With transition-state theory on HSE06-D3(BJ)//r2SCAN+rVV10 with a ωB97M-V cluster correction, we obtain for the reaction O-Si(OEt)3* + NH2 → O-Si(OEt)2(OCHMe)* + NH3 (hydrogen abstraction by a radical; following O-H* + Si(OEt)4 → O-Si(OEt)3* + EtOH; the grafted Si is bonded to one O of the surface) on (101)-oriented alpha-cristobalite SiO2 with a silanol number of 4.9 OH/nm2 (all single silanols) (cell area 1.63 nm²) (remark: not checked against measurements; depends by tenths of an eV on whether the radical is hydrogen-bonded; depends on whether the radical takes a hydrogen bond) a log10(r/s⁻¹) per free site from the gas at 1 Torr and 100 °C of -0.5, a log10(r/s⁻¹) per free site from the gas at 1 Torr and 200 °C of 0.3, a log10(r/s⁻¹) per free site from the gas at 1 Torr and 300 °C of 0.8, a log10(r/s⁻¹) per free site from the gas at 1 Torr and 400 °C of 1.2 and a common logarithm of the rate coefficient in s⁻¹ for reaction from the adsorbed state at T = 100 °C of 6.1. With transition-state theory on r2SCAN+rVV10, we obtain for the reaction H2O(g) → OH* + H* (dissociative adsorption; OH goes to the In atom and H to the P atom) at two bonded surface atoms (bare In and bare P) on clean InP(110) surface (cell area 1.47 nm²) (remark: this method missed its lab check on barriers) a log10(r/s⁻¹) per free site from the gas at 1 Torr and 400 °C of -0.7, a log10(r/s⁻¹) per free site from the gas at 1 Torr and 550 °C of 0.0, a log10(r/s⁻¹) per free site from the gas at 1 Torr and 700 °C of 0.4, a common logarithm of the rate coefficient in s⁻¹ for reaction from the adsorbed state at T = 400 °C of 2.8, a common logarithm of the rate coefficient in s⁻¹ for reaction from the adsorbed state at T = 550 °C of 4.6 and a common logarithm of the rate coefficient in s⁻¹ for reaction from the adsorbed state at T = 700 °C of 5.9. With transition-state theory on r2SCAN+rVV10, we obtain for the etch step *AlCl2 + HCl(g) → *AlCl2-Cl + H (on 1 O) (HCl splitting its H-Cl bond; once the site has reacted with 2 HCl) on bare amorphous Al2O3 (at a site with one Al that starts bonded to O at 1.84, O at 1.87, O at 1.90, Cl at 2.12 and Cl at 2.39 Å, 1.11 nm² cell) (remark: not checked against measurements; a barrierless path may exist; a higher saddle may lie on the way; a lower path may exist; one patch of a glass that a learned potential made) a log10(r/s⁻¹) for barrier crossing per vacant site from the gas at 1 Torr and 250 °C of 2.9, a log10(r/s⁻¹) for barrier crossing per vacant site from the gas at 1 Torr and 600 °C of 2.6, a common logarithm of the rate coefficient in s⁻¹ for crossing the barrier from the adsorbed state at 25 °C of 0.7, a common logarithm of the rate coefficient in s⁻¹ for crossing the barrier from the adsorbed state at 250 °C of 5.7 and a common logarithm of the rate coefficient in s⁻¹ for crossing the barrier from the adsorbed state at 600 °C of 8.3. With transition-state theory on HSE06-D3(BJ)//r2SCAN+rVV10, we obtain for the etch step (*Ge)2(*GeH)Ge(OH) + HF(g) → (*Ge)2GeF(OH) + *GeH2 (HF breaking the Ge-Ge dimer bond) on (2×1)-reconstructed Ge(100) surface with each dimer atom capped by a single H (cell area 1.28 nm²) (remark: r2SCAN+rVV10 missed its lab check on barriers) a log10(r/s⁻¹) for barrier crossing per vacant site from the gas at 1 Torr and 25 °C of -13.8, a log10(r/s⁻¹) for barrier crossing per vacant site from the gas at 1 Torr and 250 °C of -6.7, a log10(r/s⁻¹) for barrier crossing per vacant site from the gas at 1 Torr and 600 °C of -2.8, a common logarithm of the rate coefficient in s⁻¹ for crossing the barrier from the adsorbed state at 25 °C of -13.1, a common logarithm of the rate coefficient in s⁻¹ for crossing the barrier from the adsorbed state at 250 °C of -1.9 and a common logarithm of the rate coefficient in s⁻¹ for crossing the barrier from the adsorbed state at 600 °C of 4.0. With transition-state theory on rev-vdW-DF2//r2SCAN+rVV10, we obtain for the reaction N-WF3(NH2)2* + NH3 → N-WF2(NH2)3* + HF (co-reactant's ligand exchange; following N-H* + WF6 → N-WF5* + HF and then N-WF5* + NH3 → N-WF4(NH2)* + HF and then N-WF4(NH2)* + NH3 → N-WF3(NH2)2* + HF; the grafted W is bonded to one N of the surface; one surface proton has also moved) on β-Si3N4(0001) terminated with 6.0 NH2 and 6.0 NH groups per nm² (cell area 1.50 nm²) (remark: r2SCAN+rVV10 missed its lab check on barriers; a higher saddle may lie on the way; the products lie above the transition state) a log10(r/s⁻¹) per free site from the gas at 1 Torr and 100 °C of -2.4, a log10(r/s⁻¹) per free site from the gas at 1 Torr and 200 °C of -1.2, a log10(r/s⁻¹) per free site from the gas at 1 Torr and 300 °C of -0.5 and a log10(r/s⁻¹) per free site from the gas at 1 Torr and 400 °C of 0.1. Calculations on the reaction GaCH3(g) + H* → GaH(CH3)* (insertion in a surface bond) at a surface Ge atom next to Ge on hydrogen-terminated Si(001)-2×1 surface (cell area 2.36 nm²) with transition-state theory on rev-vdW-DF2//r2SCAN+rVV10 (remark: not checked against measurements) yield a log10(r/s⁻¹) per free site from the gas at 1 Torr and 400 °C of 1.8, a log10(r/s⁻¹) per free site from the gas at 1 Torr and 600 °C of 2.0, a log10(r/s⁻¹) per free site from the gas at 1 Torr and 800 °C of 2.2, a log10(r/s⁻¹) per free site from the gas at 1 Torr and 1000 °C of 2.4, a common logarithm of the rate coefficient in s⁻¹ for reaction from the adsorbed state at T = 400 °C of 7.5 and a common logarithm of the rate coefficient in s⁻¹ for reaction from the adsorbed state at T = 600 °C of 8.6. Calculations on the etch step (*Si)3SiCl + H(g) → (*Si)2SiHCl + *Si• (H• breaking the Si-Si back bond) on Si(111):Cl with one Cl per top Si (1.15 nm² supercell) with transition-state theory on HSE06-D3(BJ)//r2SCAN+rVV10 (remark: this method missed its lab check on barriers; semilocal DFT tends to lower or remove radicals' barriers; the saddle may be that of another motion) yield a log10(rate/s⁻¹) per free site, from the gas at 1 Torr and 25 °C of -0.1, a log10(rate/s⁻¹) per free site, from the gas at 1 Torr and 250 °C of 2.1 and a log10(rate/s⁻¹) per free site, from the gas at 1 Torr and 600 °C of 3.3. With transition-state theory on rev-vdW-DF2//r2SCAN+rVV10, we obtain for the reaction B(CH3)3(g) → B(CH3)2* + CH3* (dissociative adsorption) at two neighbouring top atoms (bare C and bare C) on otherwise H-covered diamond(111) (0.88 nm² cell) (remark: r2SCAN+rVV10 missed its lab check on barriers; a spin crossing wasn't calculated; a structure isn't fully relaxed; its electronic state is in doubt) a log10(rate/s⁻¹) per free site from the gas at 1 Torr, 700 °C of 0.3, a log10(rate/s⁻¹) per free site from the gas at 1 Torr, 900 °C of 0.2 and a log10(rate/s⁻¹) per free site from the gas at 1 Torr, 1100 °C of 0.1. With transition-state theory on rev-vdW-DF2//r2SCAN+rVV10, we obtain for the reaction AlMe3 → AlMe2* + Me* (dissociative adsorption) on uncovered GaAs(110) surface (1.35 nm² supercell) (remark: r2SCAN+rVV10 missed its lab check on barriers) a log10(rate/s⁻¹) per free site from the gas at 1 Torr, 400 °C of 4.0, a log10 of the rate coefficient in s⁻¹ for crossing the barrier out of the adsorbed state at 100 °C of 9.5, a log10 of the rate coefficient in s⁻¹ for crossing the barrier out of the adsorbed state at 200 °C of 10.2, a log10 of the rate coefficient in s⁻¹ for crossing the barrier out of the adsorbed state at 300 °C of 10.7 and a log10 of the rate coefficient in s⁻¹ for crossing the barrier out of the adsorbed state at 400 °C of 11.0. With transition-state theory on rev-vdW-DF2//r2SCAN+rVV10, we obtain for the reaction SiH4(g) → SiH3* + H* (dissociative adsorption; SiH3 goes to the As atom and H to the In atom) at a threefold atom at the trench's edge and the dimer atom that it bears (bare In and bare As) on adsorbate-free InAs(001)-β2(2×4) (2.96 nm² supercell) (remark: r2SCAN+rVV10 missed its lab check on barriers) a log10(rate/s⁻¹) per free site from the gas at 1 Torr, 400 °C of -4.4, a log10(rate/s⁻¹) per free site from the gas at 1 Torr, 550 °C of -3.0, a log10(rate/s⁻¹) per free site from the gas at 1 Torr, 700 °C of -2.0, a log10 of the rate coefficient in s⁻¹ for crossing the barrier out of the adsorbed state at 400 °C of 2.8, a log10 of the rate coefficient in s⁻¹ for crossing the barrier out of the adsorbed state at 550 °C of 4.4 and a log10 of the rate coefficient in s⁻¹ for crossing the barrier out of the adsorbed state at 700 °C of 5.6.